Computed values

At the a mean-field microkinetic model on rev-vdW-DF2 (worse than guessing on published processes) level, thermal ALD of NiSi2 on Si-terminated NiSi2(111) from NiCl2, then SiH2Cl2 (doses: 10 Pa for 2 s then 100 Pa for 10 s, with 5 s purges) (remark: this model missed its lab check; growth from the precursor alone may be false; some by-products' volatility is assumed; whether it grows is reversed if a metal atom can join or leave the film with one halogen; saturation is unsure, as dense layers rebuild the surface; self-limited growth, off the film's composition; growth may be false, as a reactant would probably just condense) shows a net growth per cycle (GPC) of Ni at 200 °C of 3.1 atoms/nm² and a net growth per cycle (GPC) of Si at 200 °C of 1.6 atoms/nm².
At the optB88-vdW//rev-vdW-DF2 level, the reaction MoOF4(g) + 3 CH3CH2OH(g) → Mo(s) + 3 CH3CHO(g) + H2O(g) + 4 HF(g) (remark: this method missed its lab check, putting depositions too far uphill) shows an electronic energy of reaction of 4.17 eV, a free energy of reaction, ΔG$_{r}$, at 200 °C and a partial pressure of 1 bar for each gas of 1.02 eV, a free energy of reaction, ΔG$_{r}$, at 300 °C and a partial pressure of 1 bar for each gas of 0.45 eV and a free energy of reaction, ΔG$_{r}$, at 400 °C and a partial pressure of 1 bar for each gas of -0.13 eV.
At the r²SCAN-D4//ωB97X-D3(BJ) level, gaseous Mo(allyl)2 (name: bis(allyl)molybdenum) (remark: not checked against measurements; a ground state's spin is unsure) shows an ionisation energy (vertical) of 6.78 eV, an adiabatic ionisation potential (AIP) of 6.24 eV, a vertical electron affinity EA_v of 0.28 eV, an adiabatic electron affinity (AEA) of 0.76 eV and an anion vertical detachment energy of 1.33 eV.
According to ωB97M-V/SMD//B3LYP-D4, the second intermediate in the aqueous cleavage of the Si-N bond of SiF3-NH2 (a cluster model of silicon nitride) by acid hydrolysis with H3O⁺ (3 further explicit waters, etchant at 1 mol/L, associative path; at this point: adduct) has a Wiberg bond order between the central Si and the leaving N of 0.50, an IAO charge on the central Si atom of 2.06 e, an IAO atomic charge on the departing N atom of -0.77 e and a Wiberg bond index (WBI) for the new Si-O bond of 0.54.
At the r2SCAN level, Li$_{2}$PdAl in F-43m, cubic (remark: not checked against measurements) shows a PDOS_Al-p(E$_{F}$)/ΣPDOS(E$_{F}$) of 57 %.
According to HSE06 on r²SCAN geometries, an O atom (bonded to 1 In, 1 Ga and 1 Zn; 2.66 Å from the defect) at interstitial H (charge -1; as a hydroxyl; nearest metals In at 2.5 Å, In at 2.7 Å, Zn at 2.8 Å, In at 2.8 Å and In at 3.1 Å) in amorphous InGaZnO4 of low density (5.24 g/cm³) (remark: such values missed their lab check; a learned potential made the glass; metals trap two of the electrons, and in HSE06 such forms are almost never as stable as charge +1; includes a lasting rearrangement of the glass) has a nuclear quadrupole coupling constant C_Q of ¹⁷O of 4.56 MHz.
According to PBEsol (partly with r²SCAN force constants) + T-matrix and Boltzmann transport, a C substitutional on Sb in aluminum antimonide in F-43m, cubic (charge state -1, free-carrier scattering neglected, defect concentration 1 × 10²⁰ cm⁻³) (remark: the same calculation in r2SCAN missed its lab check on dopants that give free carriers) has a lattice thermal conductivity κ$_{L}$ at 300 K in the mass-only approximation for defect scattering of 26.4 W m⁻¹ K⁻¹.
At the HSE06 ΔSCF on r²SCAN+rVV10 geometries level, an Al atom (bonded to 3 C, and to O of the surface) of intact adsorbed AlEt3 on (101) surface of α-cristobalite SiO$_{2}$ bearing 2.4 trimethylsiloxy and 2.4 OH groups per square nanometer (0.61 nm⁻² coverage) (remark: not checked against measurements; one of several forms of this termination) shows an Al 2p3/2 CLS (reference: Al coordinated to 3 C in a free Et3Al molecule) of -2.06 eV.